Computed values

clean Ge(100) surface with the p(2×2) buckled-dimer reconstruction, recoil ejection of Ge from the surface, single trajectory, 11.08 eV given to the Ge atom on top of the slab (3 Ge-Ge bonds to the surface), directed 50° off the outward normal along a random unobstructed azimuth, 1.28 nm² lateral cell, 0 K; r2SCAN molecular dynamics; outward z-displacement of Ge at time 14.84 fs 0.51 Å; outward z-displacement of Ge at time 31.52 fs 1.01 Å; outward z-displacement of Ge at time 52.01 fs 1.52 Å; outward z-displacement of Ge at time 73.75 fs 2.00 Å; outward z-displacement of Ge at time 100.67 fs 2.54 Å; outward z-displacement of Ge at time 127.54 fs 3.03 Å